Calculated properties

formula	symmetry	theory	result	lab value
Rb2La3AsS4	R-3m	r²SCAN+rVV10	density 4.35 g/cm³; energy above competing phases 2 meV/atom; cohesive energy 5.09 eV/atom	-
Tl2C15F2	P1	r²SCAN+rVV10	shear modulus 70 GPa; Young's modulus 170 GPa	-
Mg(BF4)2 (magnesium tetrafluoroborate)	P-3m1	vdW-DF-cx	volume 12.2 Å³/atom	-
YRe2Os2B4	P-4	PBE	shear modulus 78 GPa; Young's modulus 213 GPa	-
KCrOCl4	I4	r²SCAN+U	volume 27.5 Å³/atom	-
Sr2BN2I	P-6m2	G0W0 with the Bethe-Salpeter equation (from r²SCAN)	energy of the lowest direct exciton by G0W0 and the Bethe-Salpeter equation 3.96 eV; calculated binding energy of the exciton that the optical gap counts 0.79 eV	-
K2Mn3S4	P2/c	PBE	density 3.00 g/cm³; energy above competing phases -78 meV/atom; cohesive energy 3.80 eV/atom	K2Mn3S4 (orthorhombic): density = 2.83 g/cm³ (single crystal, X-ray)
LuBiF6	Pmc21	r²SCAN	formation energy -3.49 eV/atom	-